compound, functional, remark, result
cubic indium antimonide (110)/cubic YNiBi(110) stack, r2SCAN+rVV10 with HSE06 band edges, -, VBO (InSb − YNiBi) -0.538 eV; CBO (InSb − YNiBi) -0.668 eV
aluminum(111)/beryllium aluminate (100) interface, r2SCAN+rVV10, this method failed a lab check: a work of adhesion's change between two substrates, "W_sep 1.35 J m⁻²; min(W_sep, 2γ_metal) 1.35 J m⁻²; Young contact angle θ_Y 71.7 deg"